Calculated properties

| compound | space group | theory | mean atomic volume [Å³/atom] |
|---|---|---|---|
| ScYLi2O4 | P4_122, #91 | r2SCAN | 11.4 |
| GaAgSiTe4 | I-4, #82 | r2SCAN | 31.1 |